DFT results

| formula | case | method | remark | barrier to hop into a neighbouring Ti vacancy [eV] |
|---|---|---|---|---|
| substitutional Ga on the Ti site in amorphous Ti42Si8N50 | site-averaged | PBEsol on r2SCAN geometries | not checked against measurements; a learned potential made the glass; sites were chosen for an easy hop of the host's atom | 0.57 |
| substitutional Bi on the Ti site in amorphous Ti35Al15N50 | site-averaged | RPBE on r2SCAN geometries | not checked against measurements; a learned potential made the glass; some hops don't start from their lowest state; only 1 site gave a value; sites were chosen for an easy hop of the host's atom | 0.09 |